Computed values

We ran PBEsol on Ga on the As site (Ga_{As}) in AsTe₃Y₄ (space group Cmmm, #65) (1 of 4 replaced) and found that its density of states within about 0.4 eV of the Fermi level is 0.418 states/eV per atom. When Sc₅Se₅Te (space group P1̄, #2) is calculated with r2SCAN-L, the density of states within about 0.4 eV of the Fermi level is 0.514 states/eV per atom. When a 2D sheet of MoNbS₄ (space group Pmmn, #59) (layer number N = 1) is calculated with r2SCAN+D3(BJ), the work function is 6.17 eV. When an AuHfIn(112̄0) slab (space group P6̄m2, #187) (9.3 Å thin film) is calculated with r2SCAN, the work function is 4.45 eV. When GeO₅Sb₂ (space group Cmc2₁, #36) is calculated with MACE-MPA-0+D3(BJ) (machine-learned potential), the shear modulus (Hill average) is 27.83 GPa, the Young's modulus (Hill average) is 72.09 GPa, the highest zone-centre vibration of the computed cell is 800.7 cm⁻¹, the Poisson's ratio (Hill average) is 0.295, the longitudinal speed of sound in a polycrystal is 4.102 km/s and the transverse speed of sound in a polycrystal is 2.212 km/s. When Mn on the Ta site (Mn_{Ta}) (site 2 of 2) in O₁₁SrTa₄ (space group P6₃22, #182) (1 of 8 replaced) is calculated with TPSS, the net spin moment of the cell is 2 μB and the largest spin moment on one atom is 1.854 μB. We ran HSE06 on C₄Cs₃O₄Rb (space group Amm2, #38) and found that its formation energy is -0.85 eV/atom. When a neutral Zn-on-Cu antisite (Zn_{Cu}) in CuSb₃Sr₂Zn₂ (space group P6₃/mmc, #194) (48-atom host supercell) is calculated with r2SCAN, the mean outward shift of the defect site's first shell of neighbours is 0.032 Å and the largest shift of a host atom is 0.074 Å.